Simulation summary

[r2SCAN+rVV10] monoclinic C17H16HgO2S2 in #4: electrons per atom (filled shells, Hg 5d) = 9.8, band centre from the valence band top (filled shells, Hg 5d) = -5.76 eV, electrons per atom (filled shells, H 1s) = 0.7, band centre from the valence band top (filled shells, H 1s) = -5.78 eV, electrons per atom (filled shells, C 2p) = 2.8, band centre from the valence band top (filled shells, C 2p) = -4.90 eV
[r2SCAN+rVV10] TlPdPS4 in I4/mcm: electrons per atom (filled shells, Tl 6s) = 2.0, band centre from the valence band top (filled shells, Tl 6s) = -4.10 eV, electrons per atom (filled shells, Tl 6p) = 0.9, electrons per atom (filled shells, Pd 4d) = 8.9, band centre from the valence band top (filled shells, Pd 4d) = -2.41 eV, electrons per atom (filled shells, P 3p) = 2.8
[DFT (r2SCAN)] hexagonal YV6Sn6 in #191: electrons per atom (filled shells, Y 4d) = 2.4, band centre from the Fermi level (filled shells, Y 4d) = -2.25 eV, electrons per atom (filled shells, V 3d) = 4.0, band centre from the Fermi level (filled shells, V 3d) = -1.40 eV, electrons per atom (filled shells, Sn 5s) = 1.4, band centre from the Fermi level (filled shells, Sn 5s) = -7.66 eV
[DFT (r2SCAN)] Hf3Pd2Al7 in R-3m: electrons per atom (filled shells, Hf 5d) = 3.1, band centre from the Fermi level (filled shells, Hf 5d) = -1.92 eV, electrons per atom (filled shells, Pd 4d) = 9.3, band centre from the Fermi level (filled shells, Pd 4d) = -4.21 eV, electrons per atom (filled shells, Al 3p) = 2.3, band centre from the Fermi level (filled shells, Al 3p) = -3.81 eV
[DFT (r2SCAN)] orthorhombic Sc6Ni2Ge in #71: electrons per atom (filled shells, Ge 4p) = 3.5, band centre from the Fermi level (filled shells, Ge 4p) = -2.77 eV
[r2SCAN+rVV10] Si3PH9 in P21/c: electrons per atom (filled shells, Si 3p) = 2.5, band centre from the valence band top (filled shells, Si 3p) = -2.87 eV, electrons per atom (filled shells, P 3p) = 3.7, band centre from the valence band top (filled shells, P 3p) = -1.67 eV, electrons per atom (filled shells, H 1s) = 1.1, band centre from the valence band top (filled shells, H 1s) = -3.65 eV
[DFT (r2SCAN)] double perovskite Eu2MgIrO6: electrons per atom (filled shells, Eu 5d) = 1.1, band centre from the Fermi level (filled shells, Eu 5d) = -4.33 eV, electrons per atom (filled shells, Eu 4f) = 6.4, band centre from the Fermi level (filled shells, Eu 4f) = -0.84 eV, electrons per atom (filled shells, Ir 5d) = 6.5, band centre from the Fermi level (filled shells, Ir 5d) = -4.28 eV
[r2SCAN+rVV10] Rb3U2NpS6 in C2/m: electrons per atom (filled shells, Np 5f) = 4.1, band centre from the Fermi level (filled shells, Np 5f) = -1.35 eV, electrons per atom (filled shells, S 3p) = 4.7, band centre from the Fermi level (filled shells, S 3p) = -3.86 eV
[DFT (r2SCAN)] orthorhombic Sr2MgAl2 in #71: electrons per atom (filled shells, Al 3p) = 3.0, band centre from the Fermi level (filled shells, Al 3p) = -1.70 eV
[DFT (r2SCAN)] Cu2MnSiSe4 in Pmn21: electrons per atom (filled shells, Cu 3d) = 9.8, band centre from the valence band top (filled shells, Cu 3d) = -1.76 eV, electrons per atom (filled shells, Mn 3d) = 5.3, band centre from the valence band top (filled shells, Mn 3d) = -3.42 eV, electrons per atom (filled shells, Si 3p) = 2.3, electrons per atom (filled shells, Se 4p) = 4.8
[DFT (r2SCAN)] tetragonal ZrV2B2 in #139: electrons per atom (filled shells, Zr 4d) = 2.9, band centre from the Fermi level (filled shells, Zr 4d) = -2.54 eV, electrons per atom (filled shells, V 3d) = 3.9, band centre from the Fermi level (filled shells, V 3d) = -1.61 eV, electrons per atom (filled shells, B 2p) = 2.6, band centre from the Fermi level (filled shells, B 2p) = -3.04 eV
[DFT (r2SCAN)] rhombohedral AlNb3(PO4)6 in #146: electrons per atom (filled shells, Al 3p) = 0.8, band centre from the valence band top (filled shells, Al 3p) = -5.41 eV, electrons per atom (filled shells, Nb 4d) = 2.5, band centre from the valence band top (filled shells, Nb 4d) = -4.71 eV, electrons per atom (filled shells, P 3p) = 1.0, band centre from the valence band top (filled shells, P 3p) = -5.29 eV
[r2SCAN+rVV10] monoclinic Rb2TlLaCl6 in #14: electrons per atom (filled shells, La 4f) = 0.2, band centre from the valence band top (filled shells, La 4f) = -1.30 eV, electrons per atom (filled shells, Cl 3p) = 5.6, band centre from the valence band top (filled shells, Cl 3p) = -1.56 eV
[DFT (r2SCAN)] marcasite-type ruthenium diarsenide in #58: electrons per atom (filled shells, Ru 4d) = 7.4, band centre from the valence band top (filled shells, Ru 4d) = -2.30 eV, electrons per atom (filled shells, As 4s) = 1.6, band centre from the valence band top (filled shells, As 4s) = -10.83 eV, electrons per atom (filled shells, As 4p) = 3.3, band centre from the valence band top (filled shells, As 4p) = -3.33 eV
[r2SCAN+rVV10] orthorhombic Mg5Al2Sb6 in #55: electrons per atom (filled shells, Al 3p) = 2.0, electrons per atom (filled shells, Sb 5s) = 1.7, band centre from the Fermi level (filled shells, Sb 5s) = -9.56 eV, electrons per atom (filled shells, Sb 5p) = 4.3, band centre from the Fermi level (filled shells, Sb 5p) = -2.86 eV
[r2SCAN+rVV10] C26H34Cl2N6O4 in P-1: electrons per atom (filled shells, N 2p) = 3.7, band centre from the valence band top (filled shells, N 2p) = -4.81 eV, electrons per atom (filled shells, Cl 3p) = 5.7, band centre from the valence band top (filled shells, Cl 3p) = -1.18 eV
[DFT (r2SCAN)] hexagonal Y5Ge3O in #193: electrons per atom (filled shells, O 2p) = 4.9, band centre from the Fermi level (filled shells, O 2p) = -5.53 eV
[DFT (r2SCAN)] trigonal Nb6C2N in #164: electrons per atom (filled shells, Nb 4d) = 4.0, band centre from the Fermi level (filled shells, Nb 4d) = -2.76 eV, electrons per atom (filled shells, C 2p) = 3.2, band centre from the Fermi level (filled shells, C 2p) = -4.48 eV, electrons per atom (filled shells, N 2p) = 4.0, band centre from the Fermi level (filled shells, N 2p) = -5.90 eV
[DFT (r2SCAN)] cubic YAuPb in #216: electrons per atom (filled shells, Y 4d) = 2.0, band centre from the Fermi level (filled shells, Y 4d) = -2.80 eV, electrons per atom (filled shells, Au 5d) = 9.5, band centre from the Fermi level (filled shells, Au 5d) = -5.50 eV, electrons per atom (filled shells, Pb 6s) = 1.6, band centre from the Fermi level (filled shells, Pb 6s) = -9.16 eV
[DFT (r2SCAN)] orthorhombic Mg5Ag2Ga in #55: electrons per atom (filled shells, Ag 4d) = 9.9, band centre from the Fermi level (filled shells, Ag 4d) = -5.44 eV, electrons per atom (filled shells, Ga 4s) = 1.7, band centre from the Fermi level (filled shells, Ga 4s) = -6.40 eV, electrons per atom (filled shells, Ga 4p) = 3.7, band centre from the Fermi level (filled shells, Ga 4p) = -2.63 eV
[r2SCAN+rVV10] orthorhombic SrCaCdAsP in #36: electrons per atom (filled shells, Cd 4d) = 10, band centre from the valence band top (filled shells, Cd 4d) = -8.74 eV, electrons per atom (filled shells, As 4s) = 1.8, band centre from the valence band top (filled shells, As 4s) = -10.17 eV, electrons per atom (filled shells, As 4p) = 4.8, band centre from the valence band top (filled shells, As 4p) = -1.81 eV
[DFT (r2SCAN)] tetragonal zinc orthotitanate in #95: electrons per atom (filled shells, Zn 3d) = 9.9, band centre from the valence band top (filled shells, Zn 3d) = -4.37 eV, electrons per atom (filled shells, Ti 3d) = 1.9, band centre from the valence band top (filled shells, Ti 3d) = -3.52 eV, electrons per atom (filled shells, O 2p) = 5.1, band centre from the valence band top (filled shells, O 2p) = -2.76 eV
[r2SCAN+rVV10] rhombohedral Cs12PaO7 in #148: electrons per atom (filled shells, Cs 5p) = 5.9, band centre from the Fermi level (filled shells, Cs 5p) = -10.08 eV, electrons per atom (filled shells, Pa 6d) = 1.8, band centre from the Fermi level (filled shells, Pa 6d) = -3.42 eV, electrons per atom (filled shells, Pa 5f) = 1.5, band centre from the Fermi level (filled shells, Pa 5f) = -2.54 eV
[DFT (r2SCAN)] orthorhombic Co3Ir5 in #65: electrons per atom (filled shells, Co 3d) = 7.6, band centre from the Fermi level (filled shells, Co 3d) = -2.92 eV, electrons per atom (filled shells, Ir 5d) = 7.9, band centre from the Fermi level (filled shells, Ir 5d) = -3.66 eV